First-principles data

aqueous-phase Ge–Si bond scission in the SiGe cluster model GeH2(SiH3)-SiH3 by HF in the presence of acetic acid, 1 M pre-complexed etchant, +3 explicit H2O, direct reaction, no adduct formed; ωB97M-V/SMD//B3LYP-D4 (remark: this method missed its lab check); relative Gibbs energy of the pre-reactive complex (25 °C, separated reactants as zero): 26.5 kJ mol⁻¹; G(TS) − G(separated reactants) for Ge–F bond making, Ge–Si bond breaking and 4 H transfers at 25 °C: 167.1 kJ mol⁻¹; relative Gibbs energy of the post-reaction complex (25 °C, separated reactants as zero): 12.0 kJ mol⁻¹
Si–O scission (cluster: Si(CH3)2(OH)-OSiH3, model for: low-k OSG, etchant: HF, solvent: water), 1 M etchant, 3 more waters treated explicitly, associative channel; PBE0-D3(BJ)/SMD//B3LYP-D4 (remark: this method missed its lab check); relative Gibbs energy of the pre-reactive complex (25 °C, separated reactants as zero): 19.8 kJ mol⁻¹; Gibbs energy change at 25 °C on going from the separated reactants to transition state 1 (Si-F formation accompanied by 3 H transfers): 84.2 kJ mol⁻¹; ΔG of the first intermediate (adduct) vs. separated reactants at 25 °C: 77.7 kJ mol⁻¹; G_rel of intermediate 2 (adduct, 25 °C, reference: reactants at infinite separation): 78.0 kJ mol⁻¹; relative Gibbs energy of the post-reaction complex (25 °C, separated reactants as zero): 10.3 kJ mol⁻¹
the aqueous cleavage of the Si-N bond of SiF3-NHSiH3 (a cluster model of silicon nitride) by two HF, 3 further explicit waters, etchant at 1 mol/L, its parts already together, associative path; ωB97M-V/SMD//B3LYP-D4 (remark: this method missed its lab check); relative Gibbs energy of the pre-reactive complex (25 °C, separated reactants as zero): 28.2 kJ mol⁻¹; first transition-state free energy with respect to infinitely separated reactants (silicon–fluorine bond formation and hydrogen transfer, 25 °C): 30.3 kJ mol⁻¹; ΔG of the first intermediate (adduct) vs. separated reactants at 25 °C: 7.8 kJ mol⁻¹; G_rel of intermediate 2 (adduct, 25 °C, reference: reactants at infinite separation): -20.6 kJ mol⁻¹; free energy of the third transition state (Si–F bond forming, hydrogen transfer) with respect to the isolated reactants at 25 °C: -11.6 kJ mol⁻¹; Gibbs free energy of the third intermediate (adduct) relative to the separated reactants at 25 °C: -68.8 kJ mol⁻¹
aqueous oxidation of the Si-Si bond of Si(BH3⁻)(SiH3)(OH)-SiH3 (a cluster model of silicon with boron) by H2O2, concerted oxidation with 3 additional explicit waters, etchant concentration 1 mol L⁻¹; LC-ωPBE-D3(BJ)/SMD//B3LYP-D4 (remark: this method missed its lab check); relative Gibbs energy of the pre-reactive complex (25 °C, separated reactants as zero): 16.2 kJ mol⁻¹; Gibbs energy of the transition state relative to the separated reactants (2 Si-O bonds form, Si-Si breaks, O-O breaks and 5 H transfers, 25 °C): 155.0 kJ/mol; relative Gibbs energy of the post-reaction complex (25 °C, separated reactants as zero): -497.0 kJ mol⁻¹
the aqueous oxidation of the Si-Si bond of SiF2-Si on an edge of a ten-atom cage cut from silicon and capped with H, as on a (100) face (a cluster model of silicon) by H2O2, 3 further explicit waters, etchant at 1 mol/L, multistep oxidation; r²SCAN-D4/SMD//B3LYP-D4 (remark: this method missed its lab check); relative Gibbs energy of the pre-reactive complex (25 °C, separated reactants as zero): 31.9 kJ mol⁻¹; ΔG of the adduct intermediate with respect to the separate reactants at 25 °C: 28.8 kJ mol⁻¹; G(TS2) − G(separated reactants) for Si–O bond making, Si–Si and O–O bond breaking and H transfer at 25 °C: 19.9 kJ mol⁻¹; relative Gibbs energy of the post-reaction complex (25 °C, separated reactants as zero): -487.0 kJ mol⁻¹
aqueous scission of the hafnium–oxygen bond in Hf(OH)3-OHf(OH)3 (a molecular model for HfO2) by HF in the presence of H3O⁺, extra explicit H2O: 3, etchant: 1 mol/L, preassociated, pathway: metal binds incoming ligand first; r²SCAN-D4/SMD//B3LYP-D4 (remark: this method missed its lab check; includes the metal's uptake of water; the metal may hold too few waters; forms with a further bridge, which can be much lower, were left out); relative Gibbs energy of the pre-reactive complex (25 °C, separated reactants as zero): -150.2 kJ mol⁻¹; Gibbs free energy of the first transition state (Hf-F bond formation) relative to the separated reactants at 25 °C: -105.5 kJ mol⁻¹; Gibbs energy with respect to the infinitely separated reactants of the intermediate with the bond intact and a new group other than water coordinated to the metal at 25 °C: -184.8 kJ mol⁻¹; Gibbs energy at 25 °C of the second transition state, where the hafnium–oxygen bond breaks, referenced to infinitely separated reactants: -124.4 kJ mol⁻¹; relative Gibbs energy of the post-reaction complex (25 °C, separated reactants as zero): -169.1 kJ mol⁻¹
aqueous reaction Si(NHSiH3)2(NH2)-NH2 + HF + H3O⁺ (Si–N cleavage, silicon nitride cluster model), 3 extra explicit H2O, [preassociated etchant] = 1 M, associative mechanism; ωB97M-V/SMD//B3LYP-D4 (remark: this method missed its lab check); relative Gibbs energy of the pre-reactive complex (25 °C, separated reactants as zero): -25.1 kJ mol⁻¹; Gibbs energy change at 25 °C on going from the separated reactants to transition state 1 (Si-F formation accompanied by 2 H transfers): -15.2 kJ mol⁻¹; ΔG of the first intermediate (adduct) vs. separated reactants at 25 °C: -56.9 kJ mol⁻¹; G_rel of intermediate 2 (adduct, 25 °C, reference: reactants at infinite separation): -103.1 kJ mol⁻¹; relative Gibbs energy of the post-reaction complex (25 °C, separated reactants as zero): -155.6 kJ mol⁻¹
aqueous cleavage of the Si-H bond of Si-H at a corner of a ten-atom cage cut from silicon and capped with H, as on a (111) face (a cluster model of silicon) by OH⁻, 1 M etchant, 3 more waters treated explicitly, associative channel; r²SCAN-D4/SMD//B3LYP-D4 (remark: this method missed its lab check); relative Gibbs energy of the pre-reactive complex (25 °C, separated reactants as zero): 29.4 kJ mol⁻¹; Gibbs free energy of the first transition state (Si-O bond formation) relative to the separated reactants at 25 °C: 59.3 kJ mol⁻¹; ΔG of the adduct intermediate with respect to the separate reactants at 25 °C: 35.3 kJ mol⁻¹; Gibbs free energy of TS2 (Si–H cleavage and 2 H transfers) relative to the separated reactants at 25 °C: 80.8 kJ mol⁻¹; relative Gibbs energy of the post-reaction complex (25 °C, separated reactants as zero): -61.7 kJ mol⁻¹
aqueous oxidation of the Si-Ge bond of SiH-Ge at a corner of a ten-atom cage cut from silicon and capped with H, as on a (111) face, with Si elsewhere (a cluster model of SiGe) by HO2⁻, multistep oxidation in 1 M etchant with 3 extra explicit solvent waters; LC-ωPBE-D3(BJ)/SMD//B3LYP-D4 (remark: this method missed its lab check); relative Gibbs energy of the pre-reactive complex (25 °C, separated reactants as zero): 18.2 kJ mol⁻¹; Gibbs free energy of the first transition state (Si-O bond formation) relative to the separated reactants at 25 °C: 41.6 kJ mol⁻¹; ΔG of the adduct intermediate with respect to the separate reactants at 25 °C: 30.4 kJ mol⁻¹; Gibbs free energy change from the free reactants to the second transition state (Ge–O bond forms as the Si–Ge and O–O bonds break) at 25 °C: 97.9 kJ mol⁻¹; relative Gibbs energy of the post-reaction complex (25 °C, separated reactants as zero): -373.9 kJ mol⁻¹
Sc–O bond cleavage in Sc(OH)2(H2O)-OSc(OH)2(H2O) (a cluster model of Sc2O3) by H3PO4 in aqueous solution, 1 M etchant, 3 more waters treated explicitly, bond from the metal to the incoming group forms first; r²SCAN-D4/SMD//B3LYP-D4 (remark: this method missed its lab check; includes the metal's uptake of water; the metal may hold too few waters; forms with a further bridge, which can be much lower, were left out); relative Gibbs energy of the pre-reactive complex (25 °C, separated reactants as zero): -102.2 kJ mol⁻¹; Gibbs free energy of the first transition state (Sc-O bond formation) relative to the separated reactants at 25 °C: -97.8 kJ mol⁻¹; Gibbs energy with respect to the infinitely separated reactants of the intermediate with the bond intact and a new group other than water coordinated to the metal at 25 °C: -151.3 kJ mol⁻¹; Gibbs energy at 25 °C of the second transition state, where the scandium–oxygen bond breaks, referenced to infinitely separated reactants: -102.1 kJ mol⁻¹; relative Gibbs energy of the post-reaction complex (25 °C, separated reactants as zero): -108.5 kJ mol⁻¹
splitting of the Si–O linkage of SiF3-OSi(NH2)3 (a molecular model of silicon oxynitride) by a molecule of HF in aqueous media, 1 M etchant, 3 more waters treated explicitly, associative channel; r²SCAN-D4/SMD//B3LYP-D4 (remark: this method missed its lab check); relative Gibbs energy of the pre-reactive complex (25 °C, separated reactants as zero): 3.7 kJ mol⁻¹; ΔG of the first intermediate (adduct) vs. separated reactants at 25 °C: -19.5 kJ mol⁻¹; ΔG(TS2, 2 H transfers) vs. separated reactants at 25 °C: -17.9 kJ mol⁻¹; G_rel of intermediate 2 (adduct, 25 °C, reference: reactants at infinite separation): -32.9 kJ mol⁻¹; free energy of the third transition state (Si–F bond forming, hydrogen transfer) with respect to the isolated reactants at 25 °C: 0.3 kJ mol⁻¹; Gibbs free energy of the third intermediate (adduct) relative to the separated reactants at 25 °C: -29.0 kJ mol⁻¹
aqueous-phase Si–Ge bond scission in the SiGe cluster model Si(GeH3)(OH)2-GeH3 by HF in the presence of acetic acid, 3 extra explicit H2O, [preassociated etchant] = 1 M, associative mechanism; ωB97M-V/C-PCM//B3LYP-D4 (remark: this method missed its lab check); relative Gibbs energy of the pre-reactive complex (25 °C, separated reactants as zero): 29.6 kJ mol⁻¹; first transition-state free energy with respect to infinitely separated reactants (silicon–fluorine bond formation and hydrogen transfer, 25 °C): 54.5 kJ mol⁻¹; ΔG of the first intermediate (adduct) vs. separated reactants at 25 °C: 45.2 kJ mol⁻¹; Gibbs energy at 25 °C of the second transition state, where the silicon–germanium bond breaks, referenced to infinitely separated reactants: 60.7 kJ mol⁻¹; ΔG of the second intermediate vs. separated reactants (bond broken, new group bound to the center, 25 °C): 50.8 kJ mol⁻¹; ΔG(TS3, 2 H transfers) vs. separated reactants at 25 °C: 53.7 kJ mol⁻¹